Computed values

VCrPt4 [No. 47], -3% uniaxial strain along [010] by PBEsol+SOC => magnetic moment 0.24 μB per atom
Mg3Pt6CoNi2 [No. 12] by SOGGA => magnetic moment 0.31 μB per atom
MnSeF [P3m1], +2.25% shear strain between [11-20] and [1-100] by DFT (LDA) => magnetic moment 1.33 μB per atom
Ti2Co [No. 139], at 2 GPa by DFT-r2SCAN => magnetic moment 0.18 μB per atom